First-principles data

Task: estimate the r2SCAN+rVV10 result for the band of the bend of OH bonded to Si (the highest in wavenumber of 3 such; one mode per cell) at the reacting site before the step O-Ru(C5H5)(CO)2* + H2O → O-Ru(OH)(CO)2* + CpH (earlier: RuCpEt(CO)2 binds at O-H and loses Et as C2H6) on α-cristobalite SiO2(101) with 4.9 single silanols per nm² (1.6 nm² cell) (remark: such values missed their lab check in r2SCAN+rVV10).
Answer: harmonic frequency 1090 cm⁻¹ and harmonic band position after H → D exchange 817 cm⁻¹